Computed values

Compound  Space group  Method  Remark  Result
trigonal GaAlAsSb  P3m1  PET-OMAD-S (machine-learned potential)  -  single-crystal elastic constant C44 24.99 GPa; Hill-averaged Poisson ratio 0.275; theoretical Vickers hardness (Hv, empirical model) 4.347 GPa; polycrystalline longitudinal sound velocity 4.439 km/s; transverse elastic wave velocity in the polycrystal 2.474 km/s; elastic Debye temperature θD 277.2 K
trigonal calcium astatide (CaAt2)  P-3m1  LDA  -  me* 0.20 m_0
SnWS4  P-4m2  PET-OMat-S (machine-learned potential)  without LO-TO splitting  maximum zone-center phonon frequency (no LO-TO splitting) 411 cm-1
trigonal CaMgZn2Al2  P-3m1  TM  doubtful: it includes the strain energy of another functional's geometry  ΔEf -0.1 eV per atom